Simulation summary

Calculations on ordered W₀.₇₅Mo₀.₂₅Te₂ (P6̄m2, No. 187) (biaxial ε∥ = +1.5%, (0001) plane) with rev-vdW-DF2 yield a hole effective mass mh* harmonically averaged over directions of 1.254 m0, a strain energy per atom of 5.166 meV per atom and a mean in-plane stress σ∥ (positive = tensile) of 2.177 GPa. Calculations on HfWN₂ (P6̄m2, No. 187) (biaxial ε∥ = +4.5%, (0001) plane) with r2SCAN meta-GGA yield a volume of 11.3 Å³/atom.